Calculated properties

Sr$_3$Co$_2$O$_5$Br$_2$ [C2] was studied in r2SCAN+U+rVV10, where its calculated energy band gap equals 1.69 eV.
FeNb$_5$O$_{14}$ [P$\bar{1}$] was studied in HSE, where its calculated energy band gap equals 3.22 eV.
Within r2SCAN+rVV10, Cu2CoSe3 [P321] is found to have a calculated energy band gap of 0.00 eV.
KBaZnFeO$_4$ [P$\bar{1}$] was studied in HSE, where its calculated energy band gap equals 3.87 eV.
platinum(II) sulfate [P4$_2$/m] (start: HSE06) was studied in GW (G₀W₀@HSE06), where its calculated energy band gap equals 6.03 eV.
arsenic(III) selenide [C2/m] was studied in r2SCAN+D4, where its calculated energy band gap equals 0.80 eV. As measured, As2Se3 (amorphous) has an optical gap of 1.76 eV (298 K, Tauc gap).
ClF·HF [P2$_1$/m] was studied in HSE, where its calculated energy band gap equals 4.62 eV.
BiGeRuO7 [P1] was studied in r2SCAN+rVV10, where its calculated energy band gap equals 0.13 eV.
TbInZrS5 [P-1] was studied in r2SCAN+rVV10 (remark: 4f levels left out), where its calculated energy band gap equals 1.41 eV.
Within HSE06 with spin-orbit coupling, wurtzite-stannite Ag$_2$ZnSiS$_4$ is found to have a calculated energy band gap of 2.54 eV. In the lab, Ag2ZnSiS4 (Pc) shows an optical gap of 3.28 eV.
Cs$_3$MgInSn$_3$ [P2$_1$/m] was studied in r2SCANh, where its calculated energy band gap equals 1.53 eV.
Within HSEsol, NaHg$_6$InSi$_4$O$_4$F$_{24}$ [C2] is found to have a calculated energy band gap of 3.12 eV.